DFT results

Task: estimate the HSE06 on r²SCAN geometries result for a Ga atom (bonded to 4 O; 3.45 Å from the defect) at an O vacancy holding two H (charge 0; as two H on metals; the missing O was bonded to 2 In and 1 Zn; nearest metals In at 2.0 Å, Zn at 2.1 Å, In at 2.1 Å, Zn at 3.6 Å and Zn at 3.6 Å) in a-InGaZnO₄ at a low density of 5.53 g/cm³ (remark: such values missed their lab check; a learned potential made the glass).
Answer: C_Q(⁷¹Ga) 18.0 MHz